Calculated properties

At the GGA-PBEsol level, cubic LiMgPdHg (space group F-43m) shows a cell volume per atom of 16.8 Å3/atom.

According to GGA-PBEsol, rhombohedral GaAlO3 (space group R3m) (biaxial ε_∥ = +1.6%, (11-20) plane) has a cell volume per atom of 9.8 Å3/atom.

At the PBEsol+U level, tetragonal SnTiO3 (space group P4mm) shows a directional harmonic mean hole mass ⟨1/m_h*⟩⁻¹ of 0.463 m₀.

At the DFT-LDA level, trigonal TaMoSe2Te2 (space group P3m1) (biaxial ε_∥ = +1.2%, (0001) plane) shows a DOS near E_F (about ±0.2 eV) of 0.519 states/eV per atom, a strain energy of 3.606 meV atom⁻¹ and an average in-plane normal stress (+ tensile, − compressive) of 2.187 GPa.